DFT (r2SCAN) run on ScAl intermetallic [Pm-3m], S at a vacancy trap on the Al sublattice, S coordinated by 1 Al and 4 Sc finished: shortest S-Al distance = 2.34 Å, shortest S-Sc distance = 2.46 Å, distance of S from the nearest ideal Al site (a vacated one) = 1.15 Å